{"formula": "HfTiNbN3", "sg": "I4mm, tetragonal", "case": "neutral antisite niobium on the titanium sublattice, supercell size: 30 atoms, reference: pure elements", "xc": "DFT-PBE", "remark": "doubtful: it includes the strain energy of another functional's geometry", "defect formation energy [eV]": 1.36}
{"formula": "TaTiSi2", "sg": "R-3m", "case": "neutral Si vacancy, 28-atom cell, from the pure elements", "xc": "DFT-PBE", "remark": "doubtful: it includes the strain energy of another functional's geometry", "defect formation energy [eV]": 1.27}